Calculated properties

## In₂Hf₂O₇ in C2/m, no. 12
DFT (PBEsol) results
volume per atom: 14.9 Å3/atom

## NaLaSe₂ in R3̄m, no. 166
MACE-MPA-0 (machine-learned potential) results
volume per atom: 29.3 Å3/atom

## La8PtAu2 in C2/m
DFT (r2SCAN) results
volume per atom: 30.9 Å3/atom

## ordered In₀.₆Al₀.₁Ga₀.₃P₀.₂As₀.₈ in C2, no. 5
DFT (r2SCAN) results
volume per atom: 25.5 Å3/atom

## Tb₂Pd₂In in P4/mbm, no. 127
MACE-MPA-0 (machine-learned potential) results
volume per atom: 22.7 Å3/atom

## LiAgAl2Se4 in I-4
PET-OMAD-S (machine-learned potential) results
volume per atom: 23.4 Å3/atom

## In2TeS in R3m
HSE06+D3 results
volume per atom: 31.6 Å3/atom

## MoW3S6 in Pm
DFT (PBEsol) results
volume per atom: 16.0 Å3/atom